{"compound": "a-InGaZnO4 (low density, 5.24 g/cc)", "system": "O atom (bonded to 1 In, 1 Ga and 1 Zn; 2.92 Å from the defect) at interstitial H (charge +1; as a hydroxyl; nearest metals In at 2.6 Å, In at 2.7 Å, Ga at 3.0 Å, Ga at 3.1 Å and Zn at 3.1 Å)", "method": "DFT (r2SCAN)", "remark": "such values missed their lab check; a learned potential made the glass", "quadrupole coupling C_Q of ¹⁷O [MHz]": 6.36, "field-gradient asymmetry η": 0.77}